{"formula": "alpha-TeO2", "sg": "P41212", "case": "B substituting for Te, 1 in 8", "xc": "HSE", "theoretical largest spacing between adjacent energy levels near the Fermi level [eV]": 3.671, "theoretical gap between the highest occupied and lowest unoccupied levels [eV]": 0.000, "lab value": "undoped TeO2 (α, P41212): optical gap 3.75 eV"}
{"formula": "hexagonal InGaO3", "sg": "P63/mmc", "case": "Mo substituting for In, 1 in 6", "xc": "GGA-PBEsol", "remark": "doubtful: the moment doesn't fit the electron count, so bands are partly filled on this k-mesh", "total spin magnetic moment of the cell [μB]": 2.764, "maximum local spin moment [μB]": 1.483}
{"formula": "silver mercury aluminum selenide (AgHg2AlSe4)", "sg": "I-42m, No. 121", "case": "(1 0 0) surface, film thickness 6.0 Å", "xc": "r²SCAN", "VBM depth below vacuum [eV]": 6.16}
{"formula": "Ba-Sr-Zn-Ga compound Ba2SrZn2Ga2", "sg": "R-3m, No. 166", "case": "neutral vacant Sr site (Va_Sr), 28-atom supercell, elemental reference states", "xc": "PET-OMAD-S (machine-learned potential)", "E_form [eV]": 2.82}
{"formula": "(1 1 0) Pb7S5Se2 surface", "sg": "P-1, No. 2", "case": "film thickness 8.2 Å", "xc": "HISS", "VBM depth below vacuum [eV]": 5.30}
{"formula": "gamma′-gallium monoselenide", "case": "two-dimensional structure, 1L", "xc": "rev-vdW-DF2", "conduction band minimum below the vacuum level [eV]": 4.24, "lab value": "GaSe (phase not stated): electron affinity 3.35 eV"}
{"formula": "silver chromium titanium sulfide (AgCrTiS4)", "sg": "P2, No. 3", "xc": "HSE", "theoretical largest spacing between adjacent energy levels near the Fermi level [eV]": 1.068, "theoretical gap between the highest occupied and lowest unoccupied levels [eV]": 1.068, "maximum local spin moment [μB]": 2.934}
{"formula": "MoSeTe", "sg": "Imm2, No. 44", "case": "two-dimensional structure, N = 2 layers", "xc": "r²SCAN+rVV10+SOC", "VBM depth below vacuum [eV]": 5.11}